Calculated properties

We ran GFN1-xTB (tight binding) on AlGaP₂ (space group No. 46) and found that its total-energy difference E − E(ordered P4̄m2) is 1.931 meV/atom.
We ran r2SCAN+D3(BJ)-ATM on TiSi₃O₈ (space group No. 122) (chemically ordered, I4̄) and found that its total-energy difference E − E(ordered P4̄m2) is -15.59 meV/atom.
We ran PET-OMat-S+D3(BJ) (machine-learned potential) on AlLiI₄ (space group No. 50) and found that its total-energy difference E − E(ordered P4̄m2) is -253.9 meV/atom.
We ran LDA on Al₂SbAs (space group No. 216) (remark: doubtful: it includes the strain energy of another functional's geometry) and found that its total-energy difference E − E(ordered P4̄m2) is 6.653 meV/atom.
We ran r2SCAN+D3(BJ) on AlInP₂ (space group No. 46) and found that its total-energy difference E − E(ordered P4̄m2) is 7.707 meV/atom.
We ran r²SCAN on Cu₃Ru₃Sc₂C₂ (space group No. 99) (remark: doubtful: it includes the strain energy of another functional's geometry) and found that its total-energy difference E − E(ordered P4̄m2) is -12.05 meV/atom.
We ran HSE06 on Mg2SSe (space group F-43m) (remark: doubtful: it includes the strain energy of another functional's geometry) and found that its total-energy difference E − E(ordered P4̄m2) is 2.310 meV/atom.
We ran PBEsol on Ca6As2Cl3Br3 (space group Pmmm) and found that its total-energy difference E − E(ordered P4̄m2) is 2.682 meV/atom and its harmonic mean of the directional hole effective masses is 0.358 m₀.
When Cd2SeS (space group F-43m) is calculated with Stillinger-Weber (force field), the total-energy difference E − E(ordered P4̄m2) is 1.668 meV/atom.
When Zr₃HfO₈ (space group No. 121) is calculated with MACE-MPA-0 (machine-learned potential), the total-energy difference E − E(ordered P4̄m2) is -0.805 meV/atom.
We ran SevenNet-0 (machine-learned potential) on CuPt-ordered Ga₂PAs and found that its total-energy difference E − E(ordered P4̄m2) is 4.125 meV/atom.
We ran PBE0 on AlInSb₂ (space group No. 160) (remark: doubtful: it includes the strain energy of another functional's geometry) and found that its total-energy difference E − E(ordered P4̄m2) is 8.065 meV/atom.
We ran PET-MAD-S 1.6+D3(BJ) (machine-learned potential) on ScInN₂ (space group No. 160) and found that its total-energy difference E − E(ordered P4̄m2) is -2.965 meV/atom.
We ran MACE-MPA-0 (machine-learned potential) on Al₃GaSb₄ (space group No. 24) and found that its total-energy difference E − E(ordered P4̄m2) is -0.435 meV/atom.
We ran PBE on Cs2Pb2Cl3Br3 (space group P4mm) (remark: doubtful: it includes the strain energy of another functional's geometry) and found that its total-energy difference E − E(ordered P4̄m2) is -0.795 meV/atom.
We ran PBEsol on Ga₃InSb₄ (space group No. 121) (chemically ordered, I4̄2m) and found that its total-energy difference E − E(ordered P4̄m2) is -1.845 meV/atom.